Computed values

Formula & Space group & Case & Theory & Least plasma energy over polarisations [eV] & Ratio of the second-greatest to the greatest of the three principal plasma energies & Reflectance at 633 nm [%] & Plasmonic quality −ε1/ε2 at 633 nm & Lightness L* & Redness a* \\
\hline
ReWB$_4$ & Pmma & wavelength: 633, thickness: 10 & r2SCAN & 3.23 & 0.56 & 47 & 0.00 & 74 & 1 \\